First-principles data

compound & space group & functional & remark & heat of formation [eV per atom] \\
\hline
HgCu₂Br₃I & P1, No. 1 & LDA & doubtful: it includes the strain energy of another functional's geometry & -0.52 \\